Calculated properties

| formula | symmetry | system | theory | result |
|---|---|---|---|---|
| monoclinic Fe3Pd3Pt2Ni2 | Pm | +5.4% shear strain between [100] and [010] | DFT (PBEsol) | mean NN distance 2.479 Å; shortest Fe nearest-neighbour distance 2.387 Å; longest Fe bond length in the first coordination shell 2.956 Å |
| tetragonal Ag2CuAl2 | I4/mmm | on the lattice of Ag2CuIn2 | r2SCAN meta-GGA | mean NN distance 2.878 Å; ⟨d⟩ from the Al site to its 13 NNs 3.125 Å |
| trigonal Ti4SnSe6Te4 | P3m1 | on the lattice of Hf4SnSe6Te4 | r²SCAN+rVV10 | mean NN distance 2.683 Å; ⟨d⟩ from the Ti site to its 6 NNs 2.689 Å |
| tetragonal Zr3Pt4As4 | I-42m | on the lattice of Zr3Pt4Sb4 | r2SCAN meta-GGA | mean NN distance 2.685 Å; mean first-shell distance at the As site 2.889 Å |
| Cd4S3Se | Pm | +1.5% shear strain between [100] and [001] | HSE06 hybrid DFT | mean NN distance 2.562 Å; shortest Se nearest-neighbour distance 2.632 Å; longest Se bond length in the first coordination shell 2.659 Å |
| trigonal AcAgSeO6 | P312 | on the lattice of AcAgTeO6 | r2SCAN meta-GGA | mean NN distance 1.949 Å; ⟨d⟩ from the Se site to its 6 NNs 1.818 Å |
| Mn5Fe2Ni7 | P4/mmm | +3.6% biaxial strain in the (001) plane, other dimensions held | DFT (PBEsol) | mean NN distance 2.525 Å; shortest Fe nearest-neighbour distance 2.442 Å; longest Fe bond length in the first coordination shell 3.029 Å |
| monoclinic SbAs5S3Se6 | Cm | +3% uniaxial strain along [100], other dimensions held | r²SCAN+D3(BJ) | mean NN distance 2.455 Å; shortest S nearest-neighbour distance 2.349 Å; longest S bond length in the first coordination shell 3.121 Å |
| tetragonal Sc4BAs2 | I4/mmm | on the lattice of Sc4BSb2 | r2SCAN meta-GGA | mean NN distance 2.505 Å; ⟨d⟩ from the As site to its 9 NNs 3.136 Å |
| monoclinic Sc8Cd3Ag | C2/m | +2.25% shear strain between [010] and [100] | r2SCAN meta-GGA | mean NN distance 3.051 Å; shortest Sc nearest-neighbour distance 3.034 Å; longest Sc bond length in the first coordination shell 3.342 Å |
| rhombohedral ordered InAs0.25Sb0.75 | R3m | on the lattice of In4PSb3 | r2SCAN meta-GGA | mean NN distance 2.743 Å; ⟨d⟩ from the As site to its 4 NNs 2.698 Å |
| CoNiCu3 | Imm2 | +5.4% shear strain between [001] and [010] | r2SCAN meta-GGA | mean NN distance 2.457 Å; shortest Cu nearest-neighbour distance 2.460 Å; longest Cu bond length in the first coordination shell 2.594 Å |
| orthorhombic Tl2PdF3Br | Amm2 | +4.5% shear strain between [001] and [100] | HSE06 hybrid DFT | mean NN distance 2.281 Å; shortest Pd nearest-neighbour distance 1.968 Å; longest Pd bond length in the first coordination shell 2.016 Å |
| D019 WIr3 | P63/mmc | +2.25% shear strain between [11-20] and [1-100] | r2SCAN meta-GGA | mean NN distance 2.712 Å; shortest Ir nearest-neighbour distance 2.711 Å; longest Ir bond length in the first coordination shell 2.789 Å |
| monoclinic CsTaAs2O8 | C2/m | +1% biaxial strain in the (010) plane, other dimensions held | HSE06 hybrid DFT | mean NN distance 1.827 Å; shortest As nearest-neighbour distance 1.632 Å; longest As bond length in the first coordination shell 1.706 Å |
| orthorhombic ordered ScSn0.75Ge0.25 | Pmm2 | -3% uniaxial strain along [001], other dimensions held | r2SCAN meta-GGA | mean NN distance 2.806 Å; shortest Sn nearest-neighbour distance 2.809 Å; longest Sn bond length in the first coordination shell 3.175 Å |
| rhombohedral In2Ga5P7 | R3m | +4.5% uniaxial strain along [0001], other dimensions held | r2SCAN meta-GGA | mean NN distance 2.440 Å; shortest Ga nearest-neighbour distance 2.419 Å; longest Ga bond length in the first coordination shell 2.437 Å |
| orthorhombic In2Te | Fmm2 | +5.4% shear strain between [100] and [010] | r2SCAN meta-GGA | mean NN distance 3.081 Å; shortest In nearest-neighbour distance 3.081 Å |
| Ca4Cd2As2BiSb | Cm | on the lattice of Ca4Mg2As2BiSb | r2SCAN meta-GGA | mean NN distance 2.859 Å; ⟨d⟩ from the Cd site to its 4 NNs 2.838 Å |
| monoclinic Mg4CdSnS6 | P2/m | on the lattice of Mg4CdZnS6 | HSE06 hybrid DFT | mean NN distance 2.573 Å; ⟨d⟩ from the Sn site to its 6 NNs 2.760 Å |
| tetragonal Ca2NiN2 | I4/mmm | +1.2% shear strain between [001] and [110] | HSE06 hybrid DFT | mean NN distance 2.032 Å; shortest Ca nearest-neighbour distance 2.460 Å; longest Ca bond length in the first coordination shell 2.527 Å |
| W2GaC | R-3m | on the lattice of Nb2GaC | r2SCAN meta-GGA | mean NN distance 2.330 Å; ⟨d⟩ from the W site to its 3 NNs 2.134 Å |
| cubic K4Ta3NbO12 | Im-3m | +2% biaxial strain in the (111) plane, other dimensions held | HSE06 hybrid DFT | mean NN distance 2.182 Å; shortest O nearest-neighbour distance 2.018 Å; longest O bond length in the first coordination shell 2.022 Å |
| trigonal HfMo3W2N6 | P3m1 | on the lattice of HfMo3Cr2N6 | r2SCAN meta-GGA | mean NN distance 2.136 Å; ⟨d⟩ from the W site to its 6 NNs 2.135 Å |